DFT results

Ba4Nb2O9 (space group P63/m); LC-ωPBE; calculated minimum direct energy gap 10.73 eV
SrScAgTe3 (space group P21/m); r²SCAN; calculated minimum direct energy gap 0.717 eV